Computed values

compound, system, functional, remark, "theoretical intrinsic coercivity from the steepest slope of the polarization-reversal path, forward [MV/cm]", "Ec (intrinsic, max. path slope, backward) [MV/cm]"
wurtzite AlN co-doped with Ca (25% of cation sites) and Ge (25% of cation sites), "σ = 0, Al24Ca12Ge12N48 SQS (one configuration), homogeneous P reversal, wurtzite → h-BN-like → inverted wurtzite", r2SCAN meta-GGA, the same calculation in r2SCAN+rVV10 missed its lab check; real films switch at far lower fields, 36.7, 35.4